PBEsol run on SiO2 [No. 70], substitutional Ge impurity at the Si site, site fraction 1/12 finished: cell parameter a = 4.756 Å, b-axis length = 9.537 Å, cell parameter along the c axis = 14.85 Å, ⟨d⟩ from the doped site to its 4 NNs = 1.730 Å, relative change in volume per atom = 1.405 %
PBE+D3(BJ) run on MoZrS4 [No. 187], substitutional Cl impurity at the S site (next to 3 Zr), biaxial ε∥ = -1.6% on (0001), doping level 1/16 finished: cell parameter a = 3.284 Å, cell parameter along the c axis = 12.16 Å, ⟨d⟩ from the doped site to its 3 NNs = 2.604 Å, relative change in volume per atom = 0.593 %
PBEsol run on Y2Te2Se, substitutional Br impurity at the Te site in a sheet, site fraction 1/14 finished: cell parameter a = 4.177 Å, out-of-plane distance between the outermost atoms = 6.921 Å, ⟨d⟩ from the doped site to its 3 NNs = 2.878 Å, areal strain based on area per atom = -1.088 %
r2SCAN run on BiAl10InBa10 [No. 25] finished: cell parameter a = 6.074 Å, b-axis length = 11.28 Å, cell parameter along the c axis = 10.55 Å